Calculated properties

transition-state theory on r2SCAN+rVV10 run on otherwise H-covered Si(001)-2×1, reaction Si3H8(g) → SiH(SiH3)2* + H* (dissociative adsorption) at the two atoms of one dimer (bare Si and bare Si), 2.36 nm² cell (remark: this method missed its lab check on barriers) finished: log10 of the rate in s⁻¹ per unoccupied site for gas-phase reactant at 1 Torr crossing the barrier at 400 °C = 2.9, log10 of the rate in s⁻¹ per unoccupied site for gas-phase reactant at 1 Torr crossing the barrier at 600 °C = 2.4, log10 of the rate in s⁻¹ per unoccupied site for gas-phase reactant at 1 Torr crossing the barrier at 800 °C = 2.2, log10 of the rate in s⁻¹ per unoccupied site for gas-phase reactant at 1 Torr crossing the barrier at 1000 °C = 2.1, log₁₀ of the first-order rate constant for reaction from the adsorbed state, in s⁻¹, at 400 °C = 11.4, log₁₀ of the first-order rate constant for reaction from the adsorbed state, in s⁻¹, at 600 °C = 11.8
transition-state theory on RPBE//r2SCAN+rVV10 run on (101) surface of α-cristobalite SiO₂ with 4.9 fluorine atoms per square nanometer, etch step (*O)3SiF + H(g) → (*O)2SiHF + *O• (H• breaking the Si-O back bond, from the Si side), cell area 1.63 nm² (remark: r2SCAN+rVV10 missed its lab check on barriers; a lower path may exist; semilocal DFT tends to lower or remove radicals' barriers; the saddle may be that of another motion) finished: log10 of the forward rate per vacant site (s⁻¹) from the gas at a reactant partial pressure of 1 Torr and 25 °C = -24.9, log10 of the forward rate per vacant site (s⁻¹) from the gas at a reactant partial pressure of 1 Torr and 250 °C = -12.1, log10 of the forward rate per vacant site (s⁻¹) from the gas at a reactant partial pressure of 1 Torr and 600 °C = -5.3